First-principles data

crystal & symmetry & system & theory & remark & result \\
\hline
intermetallic AuAg3 & Pm-3m & keeping the AuZn3 lattice & GGA-PBEsol & - & electronic density of states near the Fermi level (within about 0.2 eV) 0.274 states/eV per atom; isotropic shear modulus μ (Hill approximation) 65.08 GPa; E_Hill 180.6 GPa; c11 310.2 GPa; c12 244.7 GPa; c44 102.8 GPa \\
SnMoS4 (tin molybdenum sulfide) & P3m1 & - & DFT-LDA & - & electronic density of states near the Fermi level (within about 0.2 eV) 0.238 states/eV per atom \\
Cr3In2 & R-3m & - & GGA-PBE & - & electronic density of states near the Fermi level (within about 0.2 eV) 1.058 states/eV per atom \\
D022-ordered Ni3Cr & - & pressure: 6 GPa & PW91 & - & electronic density of states near the Fermi level (within about 0.2 eV) 0.904 states/eV per atom; Fermi velocity averaged over the Fermi surface 2.593 10⁵ m/s; spin polarisation near the Fermi level 33.36 %; maximum local spin moment 1.158 μ_B \\
PtCoNi2Si4 (platinum cobalt nickel silicide) & Pm & keeping the PtPdNi2Si4 lattice & DFT-LDA & - & electronic density of states near the Fermi level (within about 0.2 eV) 0.315 states/eV per atom \\
Sc3V3Tl2C2 (scandium vanadium thallium carbide) & P-4m2 & - & r2SCAN meta-GGA & - & electronic density of states near the Fermi level (within about 0.2 eV) 0.401 states/eV per atom; spin polarisation near the Fermi level 33.79 %; maximum local spin moment 1.922 μ_B \\
intermetallic MnPdNi2 & I4/mmm & - & WC & - & electronic density of states near the Fermi level (within about 0.2 eV) 1.410 states/eV per atom; Fermi velocity averaged over the Fermi surface 2.019 10⁵ m/s; spin polarisation near the Fermi level -32.62 %; maximum local spin moment 3.498 μ_B \\
intermetallic MoRu2Co & P4/mmm & keeping the NbRu2Co lattice & GGA-PBE & - & electronic density of states near the Fermi level (within about 0.2 eV) 0.928 states/eV per atom; Fermi velocity averaged over the Fermi surface 3.795 10⁵ m/s; isotropic shear modulus μ (Hill approximation) 141.2 GPa; E_Hill 354.3 GPa; c11 380.4 GPa; c12 161.7 GPa \\
AgSnN & P63mc & on the lattice of NaSnN & GGA-PBEsol & doubtful & electronic density of states near the Fermi level (within about 0.2 eV) 0.046 states/eV per atom \\
CdSnP2 (cadmium tin phosphide) & R3m & +1.5% uniaxial strain parallel to [0001] & GGA-PBEsol & - & electronic density of states near the Fermi level (within about 0.2 eV) 0.147 states/eV per atom; strain energy per atom 1.510 meV per atom; axial stress under uniaxial loading (tensile positive) 1.322 GPa; Fermi velocity averaged over the Fermi surface 3.493 10⁵ m/s \\
Pt3PdSi4 & Pm & +1.2% shear strain between [001] and [100] & GGA-PBEsol & - & electronic density of states near the Fermi level (within about 0.2 eV) 0.233 states/eV per atom; strain energy per atom 0.687 meV per atom; τ 1.208 GPa \\
Ti3VSi2Ge2 & Pm & under biaxial strain of +1.2% in the (010) plane & LAK & - & electronic density of states near the Fermi level (within about 0.2 eV) 0.483 states/eV per atom \\
AlAs (aluminum arsenide) & R-3m & - & GGA-PBEsol & - & electronic density of states near the Fermi level (within about 0.2 eV) 0.394 states/eV per atom; Fermi velocity averaged over the Fermi surface 7.507 10⁵ m/s \\
HgBiO2 (mercury bismuth oxide) & P63/mmc & pressure: 3 GPa & BLYP & - & electronic density of states near the Fermi level (within about 0.2 eV) 0.478 states/eV per atom \\
In2NAs & P3m1 & - & GGA-PBE & - & electronic density of states near the Fermi level (within about 0.2 eV) 0.203 states/eV per atom \\
TiVSi4 (titanium vanadium silicide) & Amm2 & - & revPBE & - & electronic density of states near the Fermi level (within about 0.2 eV) 0.499 states/eV per atom \\
intermetallic NbAl2 & Fm-3m & - & GGA-PBE & doubtful & electronic density of states near the Fermi level (within about 0.2 eV) 1.109 states/eV per atom; Fermi velocity averaged over the Fermi surface 3.731 10⁵ m/s \\
RuPdNi2Ge4 (ruthenium palladium nickel germanide) & Pm & under biaxial strain of -2.25% in the (001) plane & GGA-PBEsol & - & electronic density of states near the Fermi level (within about 0.2 eV) 0.292 states/eV per atom; strain energy per atom 11.06 meV per atom; mean in-plane stress σ_∥ (positive = tensile) -5.508 GPa \\
SrTi3O6 (strontium titanium oxide) & R32 & - & GGA-PBEsol & - & electronic density of states near the Fermi level (within about 0.2 eV) 0.519 states/eV per atom; spin polarisation near the Fermi level 84.84 % \\
CuSnO2 (copper tin oxide) & P4mm & - & r²SCAN+D3(BJ) & - & electronic density of states near the Fermi level (within about 0.2 eV) 0.392 states/eV per atom; Fermi velocity averaged over the Fermi surface 3.688 10⁵ m/s \\
Ta2MoN3 (tantalum molybdenum nitride) & P-6 & - & GGA-PBE & - & electronic density of states near the Fermi level (within about 0.2 eV) 0.439 states/eV per atom \\
intermetallic CaLaAl8 & Cmmm & - & r2SCAN meta-GGA & - & electronic density of states near the Fermi level (within about 0.2 eV) 0.422 states/eV per atom \\
intermetallic AlSn & P63/mmc & - & DFT-LDA & - & electronic density of states near the Fermi level (within about 0.2 eV) 0.440 states/eV per atom; Fermi velocity averaged over the Fermi surface 10.90 10⁵ m/s \\
RuSi2 (ruthenium silicide) & Fm-3m & - & GGA-PBE & - & electronic density of states near the Fermi level (within about 0.2 eV) 0.772 states/eV per atom; Fermi velocity averaged over the Fermi surface 5.396 10⁵ m/s \\